Computed values

According to rev-vdW-DF2//r²SCAN+rVV10, the reaction [C6H4N3]* + Mo(CO)6 → [C6H4N3]Mo(CO)5* + CO at a full inhibitor layer of benzotriazole (bound by benzotriazole → C6H4N3* + ½ H2; 5.0 per nm²) on bare TiN(100) (1.78 nm² cell) (remark: not checked against measurements; from a constrained structure, not a true saddle) has a transition-state energy (relative to the separated reactants) of 6.39 eV and an activation barrier (from the adsorbed state) of 6.70 eV.

According to HSE06-D3(BJ)//r²SCAN+rVV10, the reaction HfCl4 → HfCl3* + Cl* at a full inhibitor layer of dichlorodimethylsilane (bound by SiMe2Cl2 + H* → SiC2H6Cl* + HCl; 3.3 per nm²) on amorphous HfO₂ surface bearing 6.7 OH groups per nm² (1.19 nm² cell) (remark: not checked against measurements; an unconfirmed saddle; one patch of a glass that a learned potential made) has a transition-state energy (relative to the separated reactants) of 0.84 eV, an activation barrier (from the adsorbed state) of 1.72 eV and a shift of the transition-state energy by the inhibitor (inhibited less uninhibited surface, each at its best site) of 3.21 eV.

At the r²SCAN+rVV10 level, the reaction C4H11O3Si* + H2O → Si(nBu)(OH)3 + OH* at a full inhibitor layer of butyltrihydroxysilane (bound by Si(nBu)(OH)3 → SiC4H11O3* + ½ H2; 5.4 per nm²) on bare Cu(111) (1.48 nm² cell) (remark: this method missed its lab check on layers' densities and losses; a higher saddle may lie on the way; a lower path may exist) shows a transition-state energy (relative to the separated reactants) of 0.37 eV and a largest barrier from a minimum on the path itself of 0.28 eV.

According to r²SCAN+rVV10, the reaction Al(iBu)3 → Al(iBu)2* + iBu* (Al(iBu)3 = triisobutylaluminium) at a full inhibitor layer of aniline (bound by aniline → C6H6N* + ½ H2; 2.7 per nm²) on bare W(110) (1.48 nm² cell) (remark: not checked against measurements; an unconfirmed saddle) has a transition-state energy (relative to the separated reactants) of 1.53 eV, an activation barrier (from the adsorbed state) of 2.99 eV and a shift of the transition-state energy by the inhibitor (inhibited less uninhibited surface, each at its best site) of 4.56 eV.

According to optB88-vdW//r²SCAN+rVV10, the reaction [C6H4FN]H* + Ru(EtCp)2 → [C6H4FN]Ru(EtCp)* + EtCpH (Ru(EtCp)2 = bis(ethylcyclopentadienyl)ruthenium) at a full inhibitor layer of FC6H4NH2 (bound by FC6H4NH2 → C6H5NF* + ½ H2; 2.5 per nm²), less one molecule per cell, on clean Ru(0001) (1.57 nm² cell) (remark: not checked against measurements) has a transition-state energy (relative to the separated reactants) of 1.54 eV, an activation barrier (from the adsorbed state) of 2.72 eV, a reaction energy (from the separated reactants to the adsorbed products) of 0.89 eV and a reaction energy (from the separated reactants to the separated products) of 0.59 eV.